Relaxed structures from a DFT study of As on Ge's site at the perfect screw dislocation in Ge (Fd-3m)

They can include metastable forms and reference structures, such as a clean host or a free molecule. Learned potentials proposed many of the starting structures, and made any amorphous part.

The defect in the dipole's cell (AsGe575, net moment 1 μB), relaxed in r2SCAN:
576
Lattice="21.2816 -19.7002 2.0054 20.7081 19.7002 -2.014 0 0 16.0607" pbc="T T T"
Ge 30.17 10.255 -0.992
Ge 27.837 9.48 -0.762
Ge 13.866 6.903 -0.661
Ge 13.871 9.361 -0.729
Ge 16.188 10.204 -0.587
Ge 23.175 10.286 -0.561
Ge 16.187 12.664 -0.558
Ge 25.487 13.591 -0.603
Ge 18.554 6.137 -0.487
Ge 25.521 6.194 -0.549
Ge 20.868 6.982 -0.473
Ge 20.857 9.442 -0.521
Ge 23.166 12.747 -0.514
Ge 18.502 13.505 -0.477
Ge 18.587 3.68 -0.339
Ge 18.478 15.964 -0.345
Ge 20.783 16.821 -0.319
Ge 20.72 19.276 -0.066
Ge 14.191 -0.475 0.049
Ge 16.448 0.379 -0.032
Ge 40.816 0.401 -0.01
Ge 5.838 0.473 0.083
Ge 30.086 0.549 0.317
Ge 36.118 3.627 0.337
Ge 25.754 -3.664 0.41
Ge 14.115 -2.939 0.373
Ge 5.714 2.921 0.37
Ge 28.073 -2.817 0.556
As 33.823 2.678 0.558
Ge 8.047 3.671 0.626
Ge 11.836 -3.876 0.668
Ge 8.046 6.15 0.729
Ge 11.825 -6.295 0.75
Ge 30.46 -6.97 0.867
Ge 31.344 6.986 0.91
Ge 10.359 9.42 1.006
Ge 31.353 9.444 0.966
Ge 9.471 -6.984 1.09
Ge 10.36 6.953 1.088
Ge 32.775 -6.168 1.22
Ge 28.992 6.282 1.237
Ge 12.696 10.194 1.231
Ge 32.773 -3.688 1.321
Ge 28.968 3.862 1.333
Ge 26.675 10.291 1.296
Ge 7.065 -2.774 1.439
Ge 12.754 2.798 1.403
Ge 15.051 6.106 1.396
Ge 17.362 9.4 1.438
Ge 24.349 9.471 1.43
Ge 26.674 12.759 1.352
Ge 15.011 13.486 1.433
Ge 22.041 6.167 1.543
Ge 17.371 6.941 1.492
Ge 24.355 7.012 1.468
Ge 19.679 10.242 1.485
Ge 19.669 12.701 1.525
Ge 21.983 13.545 1.518
Ge 4.75 -3.641 1.561
Ge 35.106 -2.94 1.559
Ge 26.694 2.92 1.608
Ge 15.072 3.645 1.551
Ge 10.755 -0.568 1.672
Ge 19.76 2.856 1.705
Ge 22.065 3.707 1.685
Ge 21.951 16.003 1.658
Ge 34.986 -0.49 1.847
Ge 26.636 0.456 1.92
Ge 17.542 -0.454 2.037
Ge 24.378 -0.399 1.999
Ge 2.293 0.438 1.981
Ge 12.972 0.37 1.963
Ge 19.843 0.402 1.984
Ge 37.304 0.37 1.966
Ge 6.975 -0.34 2.112
Ge 20.043 -16.844 2.263
Ge 22.347 -15.985 2.289
Ge 22.237 -3.7 2.303
Ge 17.596 -2.911 2.278
Ge 24.543 -2.846 2.347
Ge 37.244 2.819 2.333
Ge 22.32 -13.527 2.428
Ge 19.954 -7.003 2.438
Ge 22.269 -6.158 2.447
Ge 15.288 -3.755 2.383
Ge 4.544 3.741 2.383
Ge 17.653 -12.772 2.475
Ge 24.635 -12.685 2.506
Ge 17.645 -10.307 2.528
Ge 24.633 -10.225 2.541
Ge 19.964 -9.463 2.481
Ge 15.301 -6.212 2.524
Ge 15.323 -13.603 2.567
Ge 26.955 -6.922 2.618
Ge 10.626 -2.892 2.614
Ge 12.982 -9.494 2.741
Ge 26.95 -9.38 2.682
Ge 12.988 -7.044 2.744
Ge 29.309 -3.651 2.691
Ge 32.439 3.741 2.742
Ge 29.293 -6.126 2.811
Ge 9.201 3.007 2.76
Ge 32.517 6.182 2.869
Ge 9.104 0.597 3.045
Ge 30.093 0.615 2.959
Ge 30.17 10.275 3.033
Ge 33.98 -7.052 3.226
Ge 8.298 -6.128 3.17
Ge 11.549 6.114 3.167
Ge 8.315 -3.654 3.284
Ge 30.136 3.027 3.286
Ge 11.553 3.643 3.313
Ge 27.837 7.026 3.306
Ge 13.864 9.399 3.293
Ge 27.84 9.486 3.287
Ge 31.619 -2.887 3.35
Ge 13.873 6.932 3.361
Ge 16.189 10.214 3.427
Ge 25.484 13.578 3.399
Ge 18.547 6.128 3.525
Ge 25.518 6.201 3.475
Ge 20.862 6.974 3.538
Ge 20.854 9.434 3.49
Ge 23.172 10.277 3.452
Ge 16.18 12.674 3.453
Ge 23.166 12.737 3.497
Ge 18.496 13.515 3.538
Ge 36.28 -3.754 3.569
Ge 3.546 -2.838 3.629
Ge 16.264 2.817 3.618
Ge 25.53 3.743 3.611
Ge 38.589 -2.913 3.682
Ge 23.229 2.892 3.719
Ge 18.576 3.668 3.672
Ge 18.471 15.975 3.672
Ge 20.777 16.825 3.7
Ge 38.537 -0.455 3.92
Ge 27.966 -0.339 3.877
Ge 3.381 -0.394 3.978
Ge 21.005 -0.422 4.024
Ge 16.31 0.371 3.989
Ge 23.288 0.437 3.995
Ge 33.956 0.388 3.973
Ge 40.837 0.401 3.977
Ge 20.696 19.279 3.976
Ge 13.991 -0.49 4.099
Ge 5.638 0.458 4.063
Ge 23.522 -16.809 4.269
Ge 18.854 -16.029 4.3
Ge 18.765 -3.731 4.302
Ge 21.071 -2.878 4.279
Ge 31.751 -0.565 4.302
Ge 21.148 -12.722 4.447
Ge 18.79 -6.189 4.439
Ge 25.743 -3.642 4.422
Ge 14.114 -2.938 4.388
Ge 5.713 2.922 4.386
Ge 36.052 3.648 4.407
Ge 18.831 -13.569 4.459
Ge 25.807 -13.503 4.517
Ge 21.139 -10.261 4.491
Ge 23.459 -9.418 4.533
Ge 16.476 -7.028 4.519
Ge 23.452 -6.955 4.481
Ge 28.059 -2.776 4.541
Ge 14.156 -12.782 4.638
Ge 16.479 -9.487 4.552
Ge 25.772 -6.109 4.579
Ge 11.78 -3.687 4.644
Ge 33.73 2.813 4.56
Ge 28.128 -12.687 4.691
Ge 14.164 -10.327 4.696
Ge 28.129 -10.23 4.706
Ge 7.992 3.859 4.681
Ge 11.781 -6.165 4.752
Ge 8.001 6.279 4.759
Ge 30.465 -6.985 4.888
Ge 31.332 6.994 4.936
Ge 30.457 -9.447 4.961
Ge 10.364 9.428 5.022
Ge 31.343 9.451 4.993
Ge 9.465 -6.961 5.119
Ge 10.356 6.967 5.096
Ge 32.82 -6.295 5.22
Ge 32.829 -3.874 5.294
Ge 29.024 6.163 5.271
Ge 12.693 10.211 5.276
Ge 26.655 10.319 5.312
Ge 7.076 -2.817 5.421
Ge 28.991 3.685 5.401
Ge 15.05 6.09 5.409
Ge 17.364 9.395 5.448
Ge 24.341 9.473 5.448
Ge 26.656 12.774 5.374
Ge 12.765 2.759 5.451
Ge 17.371 6.933 5.507
Ge 24.344 7.013 5.486
Ge 19.682 10.239 5.497
Ge 19.675 12.7 5.534
Ge 15.014 13.485 5.456
Ge 21.991 13.547 5.528
Ge 4.757 -3.662 5.562
Ge 35.108 -2.932 5.577
Ge 26.675 2.922 5.639
Ge 15.081 3.622 5.57
Ge 22.031 6.171 5.559
Ge 9.074 0.55 5.686
Ge 19.751 2.857 5.718
Ge 22.055 3.712 5.7
Ge 21.964 16.008 5.666
Ge 35.182 -0.466 5.886
Ge 26.825 0.473 5.905
Ge 17.536 -0.457 6.002
Ge 6.858 -0.389 5.977
Ge 24.509 -0.392 6.01
Ge 2.289 0.435 6.048
Ge 19.819 0.402 5.973
Ge 37.443 0.376 5.988
Ge 12.855 0.325 6.128
Ge 20.04 -16.846 6.27
Ge 22.348 -15.995 6.297
Ge 22.246 -3.69 6.323
Ge 17.588 -2.911 6.283
Ge 37.271 2.82 6.337
Ge 22.325 -13.535 6.441
Ge 15.284 -3.76 6.401
Ge 24.558 -2.838 6.375
Ge 4.54 3.739 6.394
Ge 17.657 -12.754 6.493
Ge 24.64 -12.692 6.521
Ge 17.65 -10.294 6.544
Ge 19.968 -9.454 6.499
Ge 19.96 -6.995 6.457
Ge 15.301 -6.217 6.531
Ge 22.276 -6.15 6.465
Ge 15.338 -13.593 6.6
Ge 24.632 -10.233 6.555
Ge 26.949 -6.952 6.625
Ge 9.203 2.873 6.626
Ge 12.975 -9.492 6.726
Ge 26.957 -9.418 6.69
Ge 12.979 -7.033 6.709
Ge 29.269 -3.661 6.675
Ge 32.494 3.644 6.712
Ge 29.273 -6.133 6.818
Ge 10.628 -3.021 6.778
Ge 31.721 -0.611 6.94
Ge 32.518 6.118 6.853
Ge 10.726 -0.612 7.061
Ge 30.162 10.271 7.054
Ge 8.277 -6.122 7.198
Ge 31.622 -3.023 7.219
Ge 11.529 6.108 7.174
Ge 33.975 -7.032 7.292
Ge 8.277 -3.655 7.335
Ge 11.512 3.634 7.296
Ge 27.824 7.039 7.276
Ge 13.871 9.36 7.3
Ge 27.831 9.489 7.274
Ge 30.187 2.883 7.399
Ge 13.867 6.902 7.368
Ge 16.19 10.2 7.438
Ge 25.486 13.591 7.429
Ge 18.554 6.137 7.544
Ge 25.515 6.198 7.486
Ge 20.857 9.442 7.51
Ge 23.174 10.286 7.471
Ge 16.19 12.658 7.462
Ge 23.166 12.747 7.517
Ge 36.279 -3.757 7.579
Ge 3.569 -2.842 7.634
Ge 16.282 2.825 7.646
Ge 25.515 3.741 7.64
Ge 20.868 6.982 7.559
Ge 18.503 13.504 7.55
Ge 38.584 -2.912 7.707
Ge 23.215 2.891 7.732
Ge 18.588 3.68 7.694
Ge 18.482 15.962 7.679
Ge 20.787 16.819 7.707
Ge 33.856 0.327 7.849
Ge 38.533 -0.458 7.984
Ge 3.524 -0.393 7.999
Ge 20.98 -0.423 8.013
Ge 27.85 -0.388 8.035
Ge 16.45 0.379 7.999
Ge 23.279 0.434 7.963
Ge 40.815 0.403 8.02
Ge 20.726 19.274 7.958
Ge 14.192 -0.474 8.08
Ge 5.841 0.471 8.111
Ge 23.513 -16.807 8.292
Ge 18.868 -16.021 8.314
Ge 18.756 -3.727 8.314
Ge 21.061 -2.877 8.291
Ge 30.067 0.552 8.319
Ge 25.75 -3.665 8.441
Ge 14.116 -2.938 8.404
Ge 5.716 2.919 8.397
Ge 36.07 3.623 8.411
Ge 18.839 -13.564 8.469
Ge 25.809 -13.503 8.541
Ge 21.153 -12.721 8.457
Ge 21.142 -10.262 8.504
Ge 23.459 -9.421 8.547
Ge 16.466 -7.03 8.535
Ge 23.451 -6.962 8.497
Ge 18.781 -6.187 8.453
Ge 14.143 -12.774 8.649
Ge 16.472 -9.489 8.569
Ge 25.771 -6.127 8.591
Ge 28.068 -2.817 8.585
Ge 33.755 2.755 8.553
Ge 14.144 -10.305 8.71
Ge 11.837 -3.874 8.7
Ge 8.048 3.67 8.654
Ge 28.122 -12.666 8.758
Ge 28.125 -10.213 8.751
Ge 11.825 -6.293 8.782
Ge 8.045 6.149 8.758
Ge 30.461 -6.973 8.896
Ge 31.349 6.97 8.936
Ge 30.462 -9.44 8.977
Ge 10.359 9.418 9.036
Ge 31.356 9.432 8.998
Ge 9.469 -6.973 9.132
Ge 10.36 6.951 9.118
Ge 32.776 -6.171 9.25
Ge 32.776 -3.693 9.349
Ge 28.994 6.281 9.264
Ge 12.695 10.19 9.261
Ge 26.673 10.293 9.333
Ge 12.753 2.798 9.434
Ge 28.987 3.861 9.353
Ge 15.05 6.106 9.427
Ge 26.672 12.762 9.387
Ge 7.065 -2.775 9.472
Ge 17.37 6.941 9.522
Ge 24.355 7.013 9.504
Ge 17.361 9.4 9.467
Ge 24.347 9.473 9.464
Ge 19.678 10.242 9.515
Ge 15.018 13.466 9.456
Ge 21.982 13.545 9.548
Ge 4.75 -3.64 9.593
Ge 35.111 -2.947 9.594
Ge 26.708 2.921 9.638
Ge 15.071 3.645 9.581
Ge 22.04 6.167 9.577
Ge 19.669 12.7 9.555
Ge 10.755 -0.567 9.704
Ge 19.759 2.856 9.741
Ge 22.064 3.707 9.726
Ge 21.951 16.002 9.688
Ge 34.993 -0.499 9.872
Ge 24.376 -0.399 10.031
Ge 2.297 0.438 10.008
Ge 12.972 0.37 9.994
Ge 19.843 0.402 10.017
Ge 37.309 0.37 9.997
Ge 26.634 0.456 9.952
Ge 17.542 -0.454 10.069
Ge 6.975 -0.341 10.144
Ge 20.04 -16.842 10.289
Ge 22.345 -15.985 10.316
Ge 22.236 -3.7 10.334
Ge 17.595 -2.911 10.309
Ge 15.288 -3.756 10.414
Ge 24.541 -2.845 10.378
Ge 37.263 2.82 10.359
Ge 4.546 3.741 10.411
Ge 22.321 -13.527 10.458
Ge 17.655 -12.766 10.503
Ge 24.635 -12.686 10.536
Ge 19.965 -9.461 10.512
Ge 19.954 -7.002 10.468
Ge 22.269 -6.157 10.478
Ge 15.334 -13.609 10.598
Ge 17.647 -10.305 10.557
Ge 24.633 -10.225 10.571
Ge 26.955 -6.923 10.648
Ge 15.3 -6.213 10.554
Ge 10.625 -2.892 10.645
Ge 26.95 -9.381 10.712
Ge 29.309 -3.655 10.719
Ge 32.551 3.632 10.717
Ge 12.983 -9.497 10.771
Ge 12.988 -7.047 10.775
Ge 29.293 -6.129 10.84
Ge 9.2 3.007 10.79
Ge 32.546 6.102 10.86
Ge 30.097 0.597 10.96
Ge 9.104 0.597 11.076
Ge 30.178 10.256 11.069
Ge 8.297 -6.125 11.209
Ge 11.548 6.114 11.198
Ge 33.981 -7.057 11.256
Ge 8.314 -3.651 11.321
Ge 30.201 3.003 11.273
Ge 11.552 3.643 11.343
Ge 27.848 7.018 11.339
Ge 13.863 9.397 11.324
Ge 27.844 9.479 11.318
Ge 31.621 -2.897 11.378
Ge 13.872 6.932 11.392
Ge 25.481 13.579 11.432
Ge 25.526 6.199 11.508
Ge 20.852 9.435 11.522
Ge 16.189 10.21 11.458
Ge 23.169 10.279 11.484
Ge 16.182 12.668 11.485
Ge 23.163 12.738 11.529
Ge 36.295 -3.782 11.586
Ge 16.261 2.817 11.65
Ge 25.553 3.741 11.647
Ge 18.545 6.129 11.556
Ge 20.861 6.976 11.57
Ge 18.496 13.512 11.569
Ge 38.596 -2.921 11.708
Ge 3.545 -2.837 11.66
Ge 18.572 3.67 11.705
Ge 18.473 15.972 11.703
Ge 20.778 16.824 11.731
Ge 23.245 2.892 11.754
Ge 38.553 -0.462 11.939
Ge 27.972 -0.343 11.901
Ge 3.381 -0.393 12.008
Ge 16.309 0.37 12.02
Ge 23.292 0.437 12.029
Ge 33.977 0.351 12.005
Ge 40.85 0.397 12.002
Ge 20.698 19.277 12.007
Ge 13.99 -0.491 12.129
Ge 21.008 -0.422 12.056
Ge 5.638 0.46 12.094
Ge 23.525 -16.809 12.294
Ge 18.867 -16.029 12.334
Ge 18.765 -3.732 12.333
Ge 21.071 -2.877 12.31
Ge 31.756 -0.573 12.315
Ge 14.112 -2.94 12.418
Ge 5.712 2.922 12.416
Ge 36.079 3.643 12.431
Ge 18.834 -13.569 12.487
Ge 25.807 -13.503 12.546
Ge 21.15 -12.721 12.477
Ge 21.141 -10.26 12.521
Ge 16.475 -7.031 12.549
Ge 23.453 -6.955 12.512
Ge 18.79 -6.19 12.47
Ge 25.744 -3.642 12.451
Ge 16.479 -9.49 12.582
Ge 23.46 -9.418 12.563
Ge 25.773 -6.11 12.609
Ge 28.06 -2.779 12.568
Ge 33.776 2.77 12.613
Ge 14.164 -12.79 12.658
Ge 28.128 -12.688 12.721
Ge 14.164 -10.333 12.726
Ge 28.128 -10.231 12.736
Ge 11.779 -3.689 12.675
Ge 7.991 3.859 12.712
Ge 11.78 -6.168 12.783
Ge 8 6.279 12.79
Ge 30.465 -6.988 12.917
Ge 30.457 -9.449 12.991
Ge 31.369 6.926 12.953
Ge 31.362 9.402 13.015
Ge 10.355 6.967 13.127
Ge 10.363 9.428 13.053
Ge 9.467 -6.973 13.152
Ge 32.82 -6.301 13.25
Ge 32.832 -3.881 13.323
Ge 29.046 6.146 13.297
Ge 12.692 10.21 13.308
Ge 26.658 10.315 13.341
Ge 29.069 3.667 13.422
Ge 15.049 6.09 13.44
Ge 26.657 12.771 13.403
Ge 7.072 -2.812 13.452
Ge 12.762 2.759 13.481
Ge 17.369 6.935 13.539
Ge 24.348 7.012 13.516
Ge 17.362 9.397 13.483
Ge 24.342 9.472 13.477
Ge 19.68 10.24 13.529
Ge 15.016 13.476 13.489
Ge 4.754 -3.66 13.594
Ge 35.126 -2.984 13.592
Ge 15.078 3.622 13.601
Ge 22.033 6.171 13.588
Ge 19.673 12.701 13.566
Ge 21.989 13.549 13.56
Ge 9.072 0.55 13.717
Ge 19.752 2.857 13.746
Ge 26.728 2.919 13.664
Ge 22.058 3.712 13.728
Ge 21.961 16.009 13.699
Ge 35.226 -0.535 13.876
Ge 26.842 0.47 13.937
Ge 17.536 -0.458 14.033
Ge 6.855 -0.385 14.009
Ge 24.52 -0.39 14.041
Ge 19.819 0.402 14.003
Ge 37.464 0.358 14.008
Ge 2.29 0.436 14.079
Ge 12.854 0.324 14.158
Ge 20.059 -16.849 14.295
Ge 22.36 -15.994 14.325
Ge 17.587 -2.912 14.314
Ge 37.307 2.807 14.34
Ge 15.282 -3.762 14.432
Ge 22.249 -3.689 14.353
Ge 24.562 -2.837 14.405
Ge 4.541 3.74 14.425
Ge 22.327 -13.534 14.471
Ge 17.66 -12.756 14.521
Ge 19.969 -9.454 14.53
Ge 19.961 -6.994 14.488
Ge 22.277 -6.149 14.496
Ge 15.342 -13.596 14.625
Ge 24.642 -12.691 14.551
Ge 17.652 -10.296 14.575
Ge 24.633 -10.232 14.586
Ge 15.3 -6.22 14.561
Ge 26.959 -9.416 14.72
Ge 12.977 -7.037 14.738
Ge 26.951 -6.95 14.656
Ge 29.275 -3.658 14.703
Ge 9.201 2.874 14.657
Ge 12.978 -9.498 14.754
Ge 29.275 -6.131 14.848
Ge 10.626 -3.021 14.808
Ge 32.541 3.602 14.773
Ge 32.543 6.095 14.913
Ge 31.723 -0.602 14.954
Ge 10.725 -0.612 15.091
Ge 8.277 -6.125 15.225
Ge 31.63 -3.017 15.247
Ge 11.528 6.108 15.205
Ge 33.974 -7.033 15.324
Ge 11.511 3.635 15.327
Ge 27.834 7.029 15.299
Ge 8.275 -3.655 15.362
Ge 30.217 2.877 15.472
Ge 36.282 -3.769 15.614
Ge 38.585 -2.917 15.739
Ge 3.566 -2.841 15.666
Ge 16.281 2.825 15.675
Ge 25.533 3.737 15.656
Ge 33.911 0.257 15.812
Ge 23.226 2.891 15.752
Ge 38.536 -0.463 16.018
Ge 3.521 -0.392 16.032
Ge 20.983 -0.423 16.042
Ge 23.284 0.434 15.992
Ge 27.866 -0.387 16.07
Ge 23.516 -16.806 16.324
Ge 18.893 -16.023 16.34
Ge 18.757 -3.727 16.344
Ge 21.063 -2.877 16.32
Ge 18.841 -13.566 16.499
Ge 21.154 -12.72 16.488
Ge 21.144 -10.262 16.534
Ge 23.452 -6.961 16.528
Ge 18.782 -6.186 16.483
Ge 25.809 -13.502 16.571
Ge 16.475 -9.489 16.599
Ge 23.461 -9.42 16.577
Ge 16.467 -7.03 16.566
Ge 25.772 -6.126 16.621
Ge 14.151 -12.767 16.673
Ge 14.147 -10.3 16.741
Ge 28.122 -12.665 16.789
Ge 28.125 -10.211 16.782
Ge 30.462 -9.438 17.008
